HSE06 run on ZnO, defect pair of a Zn vacancy and substitutional Cu on the Zn site, charge 0, spin 3/2, about C1 symmetry, nucleus: O with 1 Cu at 1.94 Å and 3 Zn at 1.94 to 2.01 Å, 1.94 Å from the atom with the most spin (remark: sensitive to the k-mesh; the sign means little, as η is near 1) finished: quadrupole coupling eQVzz/h of ¹⁷O = 0.93 MHz, field-gradient asymmetry η = 0.91
HSE06 (partly with r2SCAN force constants) + T-matrix and Boltzmann transport run on beta-Ga2O3 [C2/m], substitutional Li on the Ga site, tetrahedral Ga site, charge -2, no free-carrier scattering, 1e20 defects/cm³, averaged over directions (remark: the same calculation in r2SCAN missed its lab check on dopants that give free carriers; the defect's scattering is probably a little low; the change in the bonds probably reaches beyond the atoms calculated) finished: lattice thermal conductivity at 200 K = 22.6 W/(m K), lattice thermal conductivity at 400 K = 10.7 W/(m K), lattice thermal conductivity at 600 K = 7.14 W/(m K)
r2SCAN+rVV10 run on polar o-ZrO2 with 3.12% of the cations replaced by Mg and 1.56% of the O sites left vacant as compensation, clamped to the polar phase's (111) plane at 0% biaxial strain, in its own lowest orientation, one quasi-random Zr31MgO63 cell finished: mean Bader charge of Mg = 1.77 e, mean Bader charge of Zr = 2.69 e, mean Bader charge of O = -1.35 e
DD-r2SCAN run on hafnon (HfSiO4), substitutional Cu on the Hf site, in its lowest form at each charge (remark: the supercell may bias an open shell's anisotropy; not checked against measurements) finished: lowest principal value of the elastic dipole (positive if it expands the crystal) (charge -1, Fermi level at the valence band top) = -7.1 eV, middle principal value of the elastic dipole (positive if it expands the crystal) (charge -1, Fermi level at the valence band top) = -5.9 eV, highest principal value of the elastic dipole (positive if it expands the crystal) (charge -1, Fermi level at the valence band top) = 4.0 eV
HSE06 run on AlN, N on the Al site, in its lowest form at each charge (remark: not checked against measurements) finished: lowest principal value of the elastic dipole (positive if it expands the crystal) (charge +2, Fermi level at the valence band top) = -20.8 eV, middle principal value of the elastic dipole (positive if it expands the crystal) (charge +2, Fermi level at the valence band top) = -20.8 eV, highest principal value of the elastic dipole (positive if it expands the crystal) (charge +2, Fermi level at the valence band top) = -2.4 eV
RPBE ΔSCF on r2SCAN+rVV10 geometries run on (2×2)-O/Ru(0001) (0.25 ML, hcp hollow), C atom (bonded to 3 H and C) of intact adsorbed BuOH, coverage 0.99 per nm² (remark: not checked against measurements; the hole is probably overscreened in this small cell) finished: core-level C 1s binding-energy shift (relative to C bonded to 3 H and C in gaseous BuOH, after adding the adsorbate-free surface's work function) = -0.81 eV
HSE06 on r2SCAN geometries run on amorphous Ga-Zn-O with Ga:Zn = 1:2, Zn atom (bonded to 4 O; 3.94 Å from the defect) at interstitial H (charge -1; as a hydroxyl; nearest metals Zn at 2.4 Å, Ga at 2.5 Å, Zn at 2.5 Å, Zn at 2.5 Å and Ga at 3.0 Å) (remark: such values missed their lab check; a learned potential made the glass; metals trap two of the electrons, and in HSE06 such forms are almost never as stable as charge +1; the sign means little, as η is near 1) finished: quadrupole coupling C_Q of ⁶⁷Zn = -25.8 MHz
optB88-vdW//rev-vdW-DF2 run on SiH2CH3 dissociation into CH3 and SiH2 on the Si-terminated (011) surface of IrSi (lattice axes b < a < c) (remark: not checked against measurements) finished: reaction energy (each species adsorbed separately) = -0.27 eV
PBEsol ΔSCF on r2SCAN+rVV10 geometries run on Si(100)-(2×1):H,OH with one of each on every dimer and all OH along the same edge of the row, C atom (in C7H6O; bonded to 3 C) of reacted benzaldehyde (inserted into a surface Si-Si bond), coverage 0.85 per nm² (remark: its lab check passed, but had no case like this; other products may be lower) finished: core-level C 1s binding energy (from the vacuum level of the adsorbate-free surface, calibrated to one measured line) = 289.17 eV
HSE06 on r2SCAN+rVV10 geometries run on Lu-doped wurtzite AlN with Lu on 8.33% of cation sites, (0001) film at 0% biaxial strain, one quasi-random Al44Lu4N48 cell (remark: this method missed its lab check) finished: calculated band gap (counting any defect levels) = 5.2 eV
r2SCAN+rVV10//rev-vdW-DF2 run on reaction Ni(cyclo[C(CHCH3)CHCHCHCH])(EtCp)* → Ni(EtCp)* + cyclo[C(CHCH3)CHCHCHCH]* on Si-terminated NiSi2(111) (remark: the same calculation in rev-vdW-DF2 missed its lab check) finished: activation barrier from the adsorbed reactant = 0.04 eV
r2SCAN-D4//PBE0-D3(BJ) run on gas-phase reaction GeH4 + NH3 → GeH3(NH2) + H2 (remark: not checked against measurements) finished: reaction enthalpy at 298 K = 18.4 kJ/mol